Simulation summary

formula & space group & system & theory & remark & result \\
\hline
α-Li2IrO3 & C2/m & - & PBEsol & - & min. optical phonon freq. at Γ (imag. as negative) 78.35 cm-1 \\
Ti3Ru & Fm-3m & tungsten dopant on a titanium site (next to 4 Ru and 4 Ti), on 1 of 24 sublattice sites & PET-OMat-S (machine-learned potential) & - & substitutional energy 0.2 eV \\
VMoB2 & Pmc21 & - & SevenNet-0 (machine-learned potential) & - & E_form -0.7 eV atom⁻¹ \\
BaPbHfZrO6 & Cm & - & PBEsol & - & direction-averaged hole mass m_h (harmonic mean) 1.136 m₀; highest Gamma-point phonon wavenumber of the calculated cell 803.5 cm-1 \\
Cr3GaC2 & P63/mmc & antimony dopant on a chromium site (6-fold site), on 1 of 24 sublattice sites & r2SCAN & - & density of states within about 0.4 eV of the Fermi energy 0.458 states/eV per atom; spin polarization near the Fermi level 46.42 %; total magnetic moment per cell 43.28 μB; maximum spin magnetic moment on a single atom 2.173 μB \\
CaIrIn4 & Pmma & (001) surface, 22.3 Å film & r2SCAN+SOC & doubtful: it includes the strain energy of another functional's geometry & specific surface energy 0.9 J/m^2 \\
Y4Au5In & P4/mmm & - & PET-MAD-S 1.6 (machine-learned potential) & - & Voigt–Reuss–Hill shear modulus 26.53 GPa; polycrystalline Young's modulus (Hill) 71.11 GPa; elastic stiffness c11 109.4 GPa; elastic stiffness c12 55.49 GPa; elastic stiffness c13 56.75 GPa; elastic stiffness c33 109.9 GPa \\
ZrMoN2 & R-3 & neutral molybdenum vacancy defect (site 2 of 2), 48-atom supercell, referenced to the pure elements & r2SCAN & doubtful: a reported test of magnetic order or of stability may not show what is said of it & formation energy E_f 1.0 eV \\